First-principles data

compound & space group & system & theory & calculated lowest direct bandgap [eV] \\
\hline
tetragonal MgAg$_{2}$GeSe$_{4}$ & I$\bar{4}$ & - & DFT (PBEsol) & 0.410 \\
AlB2N2P & I-4m2 & +3% uniaxial strain along [001] & r2SCAN meta-GGA & 1.557 \\